Within r²SCAN, TaW in R3 is found to have a mean density of states in a window of roughly ±0.4 eV centred on E_F of 0.835 states/eV per atom and a mixing energy relative to Ta and W in the Pm-3n structure of -7.674 meV atom⁻¹.
A neutral titanium monovacancy (site 3 of 3) in MgTi5 in P-6m2 (periodic cell with 24 atoms) was studied in GGA-PBEsol, where its mean density of states in a window of roughly ±0.4 eV centred on E_F equals 1.266 states/eV per atom.
Within optB86b-vdW, a neutral calcium monovacancy (site 2 of 4) in Ca7Sn2GeN2 in Cmmm (periodic cell with 24 atoms) is found to have a mean density of states in a window of roughly ±0.4 eV centred on E_F of 0.361 states/eV per atom.
Within r²SCAN, iron incorporated on the copper sublattice (next to 1 Au, 1 Cu and 6 Sn) in AuCuSn2 in R-3 (1 in every 6 substituted) is found to have a unit cell dimension a of 7.364 Å, a lattice constant c of 15.95 Å, an average distance from the dopant site to its 8 nearest neighbors of 2.697 Å and a lattice volume change on a per-atom basis of 0.020 %.
Within r2SCAN+SOC, a neutral titanium-on-iridium antisite in Ti3Ir in Immm (Ti-rich environment, 36 atoms per supercell) (remark: doubtful: it includes the strain energy of another functional's geometry) is found to have a formation energy of 0.3 eV.
Within optB88-vdW, potassium incorporated on the strontium sublattice in SrCa2ZnN in Pmmm (1 in every 6 substituted) is found to have a mean density of states in a window of roughly ±0.4 eV centred on E_F of 0.692 states/eV per atom.
Within r2SCAN+D3(BJ)+SOC, Te substituting for Se (site 1 of 3) in TaSn3S4Se4 in Pm (1 in 8) (remark: doubtful: it includes the strain energy of another functional's geometry) is found to have a substitution energy E_sub of 0.5 eV.
Within r²SCAN, Ge substituting for Al (site 2 of 2) in In3GaAl2As6 in Pm (1 in 4) is found to have a unit cell dimension a of 7.235 Å, a unit-cell parameter b of 4.195 Å, a lattice constant c of 10.20 Å, an average distance from the dopant site to its 4 nearest neighbors of 2.535 Å and a lattice volume change on a per-atom basis of 1.263 %.
Mn2FeNiGe2 in Amm2 was studied in r²SCAN (remark: doubtful), where its atomic volume equals 13 Å³/atom.
Within GGA-PBEsol, Br substituting for S (site 3 of 3) in a sheet of In2S3 (1 in 12) is found to have a computed maximum bandgap in the neighbourhood of the Fermi energy of 1.712 eV and a computed energy separation between the highest filled and lowest empty states of 0.000 eV.
Cobalt incorporated on the palladium sublattice in TiPd in P4/mmm (1 in every 16 substituted) was studied in r2SCAN+rVV10, where its mean density of states in a window of roughly ±0.4 eV centred on E_F equals 1.119 states/eV per atom.
Within PET-OMat-S (machine-learned potential), the (010) surface of Ag5SnSe6 in C2/m (17.3 Å film) is found to have a γ_surf of 0.4 J/m2.
CaNi3CuAg in Amm2 was studied in GGA-PBEsol, where its atomic volume equals 15 Å³/atom.
Within r²SCAN, LiTbSe2(11-20) surface in R-3m (4.0 Å thick film) is found to have an EA of 4.0 eV.
A15 Ta3Au in Pm-3n was studied in r²SCAN, where its mean density of states in a window of roughly ±0.4 eV centred on E_F equals 1.063 states/eV per atom.
A neutral yttrium monovacancy (14-fold site) in Y4Rh3Au in P4/mmm (periodic cell with 32 atoms) was studied in r²SCAN, where its average outward displacement of the defect's nearest neighbors equals 0.006 Å and its maximum host-atom displacement equals 0.357 Å.
A neutral molybdenum interstitial in Mo3N2 in C2/c (periodic cell with 30 atoms) was studied in r²SCAN, where its mean density of states in a window of roughly ±0.4 eV centred on E_F equals 0.491 states/eV per atom.
Hf2VC3 in P-3m1 was studied in GGA-PBEsol, where its atomic volume equals 11 Å³/atom.
MgGaAs(100) surface in C2 (3.7 Å thick film) was studied in HSE12s, where its EA equals 4.3 eV.
Within r²SCAN, Tl4ZrS4 in C2/m is found to have a computed maximum bandgap in the neighbourhood of the Fermi energy of 1.431 eV and a computed energy separation between the highest filled and lowest empty states of 1.431 eV.
InNiO3(11-20) surface in R3c (10.4 Å thick film) was studied in HISS, where its computed E_g equals 1.1 eV.
ordered In0.4Ga0.2Al0.4As(100) surface in C2 (4.6 Å thick film) was studied in r²SCAN, where its γ_surf equals 1.1 J/m2.
Within HSE, Sr2Ni2Sn2N(010) surface in C2/m (4.2 Å thick film) is found to have a WF of 2.8 eV.
Pt4Ni3 in R3 was studied in GGA-PBEsol, where its mean density of states in a window of roughly ±0.4 eV centred on E_F equals 1.485 states/eV per atom, its spin polarization near the Fermi level equals -36.54 % and its maximum local spin moment equals 0.735 μB.